Calculations on HgMg₂Ge (Fm3̄m) with PET-OMAD-S (machine-learned potential) yield a bulk elastic modulus of 52 GPa.
Calculations on Ta₂CO (P4/mmm) with GGA-PBEsol yield an average DOS within approximately ±0.2 eV of the Fermi level of 0.472 states/eV per atom and a mean Fermi velocity ⟨v_F⟩ of 6.379 10⁵ m/s.
Calculations on NiRe2O8 (P-3m1) (+1% biaxial strain in the (0001) plane) with r2SCAN+rVV10 yield a magnetic moment of 0.18 μ_B/atom.
With SevenNet-0 (machine-learned potential), we obtain for TiZrN₂O (C2/m) a volume of 12.5 Å^3/atom.
With vdW-DF3-opt1, we obtain for GaInSTe (Pm) a volume of 26.0 Å^3/atom.
Calculations on V₂ScYO₈ (I4̄) with PET-OMat-S (machine-learned potential) yield a VRH shear modulus G of 51.69 GPa, a VRH Young's modulus of 138.8 GPa, a Γ-point frequency of the computational cell's topmost phonon branch of 797.8 1/cm, a Voigt-Reuss-Hill Poisson ratio ν_VRH of 0.342, a speed of sound (longitudinal, polycrystalline) of 7.018 km s⁻¹ and an aggregate shear-wave velocity V_S of 3.437 km s⁻¹.
Calculations on Ga₂In₃N₄As (R3m) (under uniaxial strain of +0.75% in the [0001] direction) with PET-OMAD-S (machine-learned potential) yield a volume of 16.0 Å^3/atom.
Calculations on Al₂PAs (P4̄m2) (pressurized to 2 GPa) with r²SCAN yield a cell length a of 3.911 Å, a lattice constant c of 5.529 Å, a D_calc of 3.138 g cm⁻³, a mean nearest-neighbour distance of 2.382 Å, a d_min(P–first shell) of 2.368 Å and a d_max from P to its first coordination shell of 2.368 Å.
Calculations on SnInSrH (P3m1) with GGA-PBEsol yield a bulk elastic modulus of 40 GPa.
With r²SCAN, we obtain for CdZnTe₂ (P4̄m2) (4/4 superlattice) a D_calc of 5.654 g cm⁻³, a mean nearest-neighbour distance of 2.735 Å, a cell length a of 4.464 Å, a lattice constant c of 25.53 Å, a mean interatomic distance between cadmium and its 4 nearest neighbouring atoms of 2.818 Å and a mean interatomic distance between zinc and its 4 nearest neighbouring atoms of 2.673 Å.
Calculations on BaSrZn₂SiSn (P3m1) with r²SCAN yield a formation energy per atom of -0.53 eV per atom.
Calculations on BaB₂SiTe₆ (P1) (using the BaB₂SiSe₆ cell parameters) with M05-2X yield a computed E_g of 3.35 eV.